Relaxed structures from a DFT study of gaseous V(SMe)4; name: tetrakis(methanethiolato)vanadium

They can include metastable forms and fragments. An ion may have rearranged or come apart. Learned potentials proposed many of the starting structures.

The neutral form of V(SMe)4 (4 C, 12 H, 4 S and 1 V atoms, doublet), relaxed in ωB97X-D3(BJ):
21
pbc="F F F"
V -0.002 -0.002 -0.001
C 0.775 1.173 -2.797
S 1.379 -0.137 -1.695
H 0.83 2.148 -2.294
H -0.265 0.974 -3.089
H 1.412 1.186 -3.692
C -0.69 -1.239 2.792
S 0.542 -1.514 1.487
H -0.497 -1.959 3.599
H -0.606 -0.217 3.184
H -1.702 -1.394 2.396
C -1.948 -2.027 -1.383
S -2.05 -0.351 -0.692
H -1.641 -2.74 -0.606
H -2.942 -2.301 -1.761
H -1.222 -2.054 -2.206
C 1.863 2.094 1.389
S 0.12 1.994 0.893
H 2.515 1.993 0.511
H 2.028 3.073 1.858
H 2.099 1.298 2.109

The cation of V(SMe)4 (4 C, 12 H, 4 S and 1 V atoms, charge +1, singlet), relaxed in ωB97X-D3(BJ):
21
pbc="F F F"
V 0.123 -0.196 0.066
C 0.194 0.404 -3.068
S 1.331 0.234 -1.667
H -0.342 1.359 -2.987
H -0.518 -0.43 -3.094
H 0.809 0.395 -3.978
C -1.13 2.639 0.081
S -1.679 0.921 -0.12
H -1.063 2.871 1.152
H -1.892 3.274 -0.389
H -0.157 2.804 -0.399
C -1.392 -2.538 1.538
S -0.649 -2.175 -0.077
H -0.599 -2.669 2.286
H -1.958 -3.471 1.422
H -2.066 -1.725 1.836
C 2.312 -0.384 1.442
S 0.765 0.373 2.012
H 2.211 -0.907 0.461
H 3.09 0.38 1.325
H 2.609 -1.16 2.158

The anion of V(SMe)4 (4 C, 12 H, 4 S and 1 V atoms, charge -1, triplet), relaxed in ωB97X-D3(BJ):
21
pbc="F F F"
V -0.019 -0.021 0.007
C 1.052 2.604 1.404
S -0.524 2.137 0.622
H 1.188 2.076 2.359
H 1.054 3.688 1.595
H 1.898 2.359 0.746
C -3.099 -0.648 0.248
S -1.862 -0.889 -1.064
H -2.7 -0.97 1.221
H -3.993 -1.249 0.018
H -3.392 0.409 0.322
C 0.947 -2.79 1.161
S 0.558 -1.178 1.91
H 0.987 -3.557 1.95
H 0.175 -3.076 0.431
H 1.919 -2.759 0.648
C 1.11 0.846 -2.816
S 1.766 -0.145 -1.439
H 0.739 1.816 -2.454
H 1.913 1.025 -3.548
H 0.284 0.323 -3.32

The neutral form of V(SMe)3 (3 C, 9 H, 3 S and 1 V atoms, triplet), relaxed in ωB97X-D3(BJ):
16
pbc="F F F"
V 0.6 0.016 -0.243
C -0.313 2.032 0.859
S 0.168 2.095 -0.889
H -0.176 1.016 1.335
H 0.3 2.703 1.473
H -1.379 2.253 0.995
C -2.459 -0.777 0.388
S -1.036 -1.496 -0.478
H -3.303 -1.476 0.302
H -2.247 -0.626 1.456
H -2.749 0.178 -0.072
C 2.534 -1.225 -1.124
S 2.554 -0.63 0.587
H 2.564 -2.321 -1.173
H 3.347 -0.788 -1.718
H 1.596 -0.952 -1.698

The cation of V(SMe)3 (3 C, 9 H, 3 S and 1 V atoms, charge +1, doublet), relaxed in ωB97X-D3(BJ):
16
pbc="F F F"
V -0.193 -0.374 -0.372
C -1.042 -1.608 1.556
S -2.083 -0.494 0.577
H 0.037 -1.648 1.206
H -1.396 -2.645 1.489
H -0.977 -1.277 2.6
C -0.263 2.651 0.928
S 0.618 1.614 -0.268
H -1.267 2.865 0.538
H -0.328 2.152 1.901
H 0.306 3.585 1.022
C 1.438 -0.942 -2.242
S -0.35 -1.229 -2.311
H 1.964 -1.875 -2.481
H 1.805 -0.645 -1.222
H 1.73 -0.131 -2.921

The anion of V(SMe)3 (3 C, 9 H, 3 S and 1 V atoms, charge -1, quartet), relaxed in ωB97X-D3(BJ):
16
pbc="F F F"
V 1.04 -0.783 1.099
C -1.587 -1.982 -0.266
S -0.884 -2.091 1.41
H -2.153 -1.046 -0.397
H -0.793 -2.022 -1.027
H -2.277 -2.825 -0.438
C -0.633 1.891 1.594
S 1.053 1.368 2.039
H -0.961 2.704 2.261
H -0.671 2.263 0.557
H -1.34 1.053 1.692
C 1.805 0.405 -1.767
S 2.27 -1.112 -0.874
H 2.559 0.632 -2.537
H 0.83 0.285 -2.268
H 1.741 1.26 -1.077
